Calculated properties

formula & space group & system & method & remark & result \\
\hline
AlAsGa4Sb4 & Cm, no. 8 & neutral missing Ga atom (site 2 of 4), periodic cell with 30 atoms & r²SCAN & - & mean outward relaxation of the nearest neighbours around the defect -0.240 Å; greatest distance moved by any host atom 0.276 Å \\
Ni4Si & I4/m, no. 87 & - & GGA-PBEsol & - & cell volume per atom 10.4 Å^3/atom \\
Y8Ge3SbTe4 & R-3m & neutral N interstitial, 32-atom cell & HSE06 & - & mean density of states in a window of roughly ±0.4 eV centred on EF 0.131 states/eV per atom \\
AlAs2Ga5P4(010) surface & Cm, no. 8 & film thickness 5.8 Å & HISS+SOC & - & calculated band-gap energy 1.30 eV \\
Ga2NiRhSr & I-4m2, no. 119 & Cu-for-Rh substitution, 1 of 5 replaced & r²SCAN & - & mean density of states in a window of roughly ±0.4 eV centred on EF 0.467 states/eV per atom \\
GePd5PtSi2 & Amm2, no. 38 & Cd-for-Pd substitution (site 3 of 3), 1 of 20 replaced & r²SCAN & - & a 3.612 Å; lattice parameter b 11.23 Å; lattice constant c 6.554 Å; ⟨dNN⟩ (dopant site, 11-fold coordination) 2.831 Å; volumetric strain based on volume per atom 0.815 % \\
InTi5 & P-62m, no. 189 & - & PBEsol+DMFT & - & largest paramagnetic-state d-shell local moment at long times 0.188 μ_B; max. instantaneous d moment 1.684 μ_B \\
AlAu2CaGa(100) surface & I-4m2, no. 119 & film thickness 8.3 Å & r²SCAN & - & average nearest-neighbour interatomic distance 2.668 Å; film thickness (nucleus to nucleus) 6.549 Å; minimum interatomic distance 2.523 Å \\
NbSn2(100) surface & I4/mmm, no. 139 & film thickness 3.6 Å & GGA-PBEsol & - & surface energy 1.46 J m-2 \\
AgAl2Mn(110) surface & P4/mmm, no. 123 & film thickness 5.9 Å & GGA-PBEsol & - & surface energy 1.63 J m-2 \\
YVOSe2 & C2/m & neutral Se vacancy (3-fold site), 30-atom cell & PBEsol+DMFT & - & largest paramagnetic-state d-shell local moment at long times 2.694 μ_B; max. instantaneous d moment 2.882 μ_B \\
Cu3NiPt2 & - & (001)-oriented film, thickness t ≈ 11 Å (ordered-cell indices), Co substitution at the outermost Cu sites & HSE06 & doubtful & work function Φ 4.94 eV \\
ordered CsCl0.75Br0.25 & Pm-3m, no. 221 & neutral Br on the Cl site, periodic cell with 32 atoms & GW (G0W0@r2SCAN) & - & calculated maximum gap around the Fermi energy 7.065 eV; calculated E_LUMO − E_HOMO 7.065 eV \\
CuPt7 & Fm-3m, no. 225 & Pb-for-Cu substitution, 1 of 4 replaced & OFR2 & - & mean density of states in a window of roughly ±0.4 eV centred on EF 1.132 states/eV per atom \\
MgNiSc2(110) surface & P4/mmm, no. 123 & film thickness 9.0 Å & r²SCAN & - & mean density of states in a window of roughly ±0.2 eV centred on EF 0.901 states/eV per atom \\
AlPd2Y & P63/mmc, no. 194 & Ni-for-Al substitution, 1 of 8 replaced & SOGGA & - & mean density of states in a window of roughly ±0.4 eV centred on EF 0.548 states/eV per atom \\
Br3InMg(010) surface & Pnma, no. 62 & film thickness 3.9 Å & GGA-PBEsol & - & electron affinity 2.68 eV \\
InNbZr2 & - & (110)-oriented film, around 12 angstroms thick, outermost indium swapped out for tin & rev-vdW-DF2 & - & work function Φ 4.59 eV \\
PtSiY & Pnma, no. 62 & Zr-for-Y substitution, 1 of 8 replaced & MVS & - & mean density of states in a window of roughly ±0.4 eV centred on EF 0.361 states/eV per atom \\
B2C3Tb2(100) surface & Cmmm, no. 65 & film thickness 5.0 Å & GGA-PBEsol & - & magnetic moment per atom 1.72 Bohr magnetons per atom \\
magnesium carbodiimide (MgCN2) & - & (11-20)-oriented film, roughly 8 angstroms thick & GGA-PBEsol & - & VBM depth below vacuum 5.30 eV \\
Al9Pd2Sr3 & Immm, no. 71 & Sn-for-Al substitution (4-fold site), 3.7% Sn-doped & OFR2 & doubtful: the cells may differ in a second way, such as a distortion that only some of them made, so their differences needn't come from the stated change & mean density of states in a window of roughly ±0.4 eV centred on EF 0.375 states/eV per atom \\
bismuth oxytelluride (Bi2O2Te) & I4/mmm, no. 139 & Si-for-Te substitution, 1 of 5 replaced & GGA-PBEsol & - & substitutional energy 2.71 eV \\
Cr4Mo(100) surface & I4/m, no. 87 & film thickness 9.7 Å & GGA-PBEsol & - & calculated band-gap energy 0.00 eV \\
CdHgMgTe3(010) surface & Cm, no. 8 & film thickness 9.2 Å & r²SCAN & - & surface energy 0.26 J m-2 \\
IrScTi & P-62m, no. 189 & - & GGA-PBEsol & without LO-TO splitting & highest Γ-point phonon frequency 312 cm^-1 \\
NiPt6Zn2 & Fmmm, no. 69 & - & r²SCAN & - & B0 232 GPa \\
CdGe2Hg3Te8 & C2, no. 5 & - & PET-MAD-S 1.6 (machine-learned potential) & - & G_VRH 11.32 GPa; isotropic Young's modulus in the Voigt–Reuss–Hill (VRH) scheme 29.42 GPa; highest Γ-point phonon frequency of the simulation cell 230.0 cm^-1; mixing enthalpy with respect to I-42m Hg2GeTe4 and I-42m Cd2GeTe4 0.037 meV per atom; VRH Poisson's ratio 0.300; polycrystalline P-wave velocity 2.505 km s⁻¹ \\
IrB2 & Pmmn & (001) surface, 8.0 Å film & MS-PBEl & - & mean density of states in a window of roughly ±0.2 eV centred on EF 0.395 states/eV per atom \\
AgZnPS4 & I-4 & (100) surface, 11.3 Å film & GGA-PBEsol & - & electron affinity 3.69 eV \\
CuSnZr(11-20) surface & P-6m2, no. 187 & film thickness 8.8 Å & PET-MAD-S 1.6 (machine-learned potential) & - & surface energy 1.59 J m-2 \\
A-type yttrium(III) oxide & P-3m1, no. 164 & Ti-for-Y substitution, 1 of 18 replaced & GGA-PBEsol & - & net spin magnetization integrated over the cell 1 μ_B; largest on-site spin moment 0.694 μ_B \\